Simulation summary

Task: estimate the PET-OMat-S (machine-learned potential) result for NiPd$_3$Mn$_4$ (No. 123).
Answer: lowest zone-center optical phonon frequency (negative if imaginary) 70.19 cm^-1